DFT results

- HgSiO3 [I-4, #82]: r²SCAN0 calculated energy gap 5.96 eV
- NF3·HF [Cm, #8]: r²SCANh formation energy from the elements -0.85 eV per atom
- Ti2Be2C3 (01-17) [P-3m1, #164]: r2SCAN γ_surf 1.93 J m⁻²
- MgNb6O16 [P1, #1], temperature: 300: Boltzmann equation in r²SCAN r²SCAN-calculated mean κph at 300 K 3.48 W/(m·K), worst-direction phonon thermal conductivity kph at 300 K (Boltzmann transport, r2SCAN) 3.17 W/(m·K), ratio of maximum to minimum directional lattice thermal conductivity at 300 K from the Boltzmann transport equation with the r2SCAN functional 1.17, mode-averaged phonon linewidth normalized by frequency at 300 K with the r2SCAN meta-GGA 3.0 %, fractional contribution of intermode tunnelling to κph at T = 300 K from the phonon Boltzmann equation in r2SCAN 26.18 %
- RbAuAl2Te4 [P1, #1]: r2SCAN κ_lat along the a axis at 300 K from the phonon Boltzmann equation in r2SCAN 0.25 W/(m·K), lattice thermal conductivity along the b axis at 300 K (BTE, r2SCAN) 0.18 W/(m·K), lattice thermal conductivity along the c axis at 300 K (BTE, r2SCAN) 0.32 W/(m·K), cutoff MFP giving half of the total lattice thermal conductivity at 300 K by the BTE with the r2SCAN meta-GGA 11.4 nm, direction-averaged phonon thermal conductivity of the isotopically pure crystal at 300 K from the Boltzmann transport equation with r2SCAN 0.24 W/(m·K), proportion of heat-carrying phonon scattering due to four-phonon interactions in an r2SCAN BTE calculation at 300 K 17.5 %
- MnTiO4 (010) [Cmmm, #65]: r²SCAN+U ionization energy 7.43 eV
- Al2BiAs [I-42d, #122]: r2SCAN formation energy from the elements -0.28 eV per atom
- Ga2Al5P5S3 [Pmc2_1, #26]: r²SCANh high-frequency relative permittivity 6.29, lowest optical phonon frequency ω_opt(Γ) 61 1/cm, highest Γ-point phonon frequency including LO–TO splitting 554 1/cm
- Mg2PbN [P63/mmc]: r2SCAN net transport spin polarization along the majority-spin direction 0.00 %, minimum plasma energy ħω_p over all directions 2.08 eV, largest principal value of the plasma frequency tensor 7.30 eV, ρ × λ 14.8 10⁻¹⁶ Ω m², best-axis ρλ product 10.8 10⁻¹⁶ Ω m², worst-axis ρλ product 56.6 10⁻¹⁶ Ω m²
- RhIrAl2 [Fm-3m, #225]: r2SCAN density 10.88 g cm⁻³, E_compound − E_competing phases -2 meV per atom, cohesive energy 6.04 eV per atom, total density of states (TDOS) at EF 0.29 per eV per atom
- CsSnCl3 [R3m, #160]: r²SCAN+rVV10 net magnetic moment μ 0.00 Bohr magnetons per atom
- NbCu3 [P6/mmm, #191]: a learned potential, on a structure that the potential relaxed and DFT didn't MLIP-relaxed volume (no DFT relaxation) 13.70 Å³ per atom, MLFF formation energy E_form of the MLFF-optimised structure without DFT re-optimisation 0.257 eV per atom, MLIP energy above competing phases (MLIP-relaxed structure, no DFT relaxation) 257 meV per atom
- Be3SiAs2Te2 [Pmma]: Boltzmann equation in r²SCAN+rVV10 fractional contribution of intermode tunnelling to κph at T = 300 K from the phonon Boltzmann equation in r2SCAN 0.36 %, ratio of maximum to minimum directional lattice thermal conductivity at 300 K from the Boltzmann transport equation with the r2SCAN functional 2.86, worst-direction phonon thermal conductivity kph at 300 K (Boltzmann transport, r2SCAN) 24.59 W/(m·K), mean ratio of phonon line width to phonon frequency at 300 K (DFT-BTE, r2SCAN) 0.23 %, isotropically averaged lattice contribution to the thermal conductivity at 300 K (vdW-corrected r2SCAN) 52.9 W/(m·K)
- tetragonal TlInTe2, temperature: 300: derived from AMSET without the carriers' screening of phonons (r²SCAN's bands fitted to HSE06's, with spin-orbit coupling), and from the phonons' Boltzmann equation (r²SCAN+rVV10) maximum n-type thermoelectric figure of merit at 600 K (κL scaled from 300 K) 1.73
- Ca2Mg(CO3)3 [P212121]: r2SCAN average volume per atom 12.1 Å³ per atom
- BaWS4 [I4_1/a, #88]: r2SCAN density 4.31 g cm⁻³, E_compound − E_competing phases 65 meV per atom, cohesive energy 4.86 eV per atom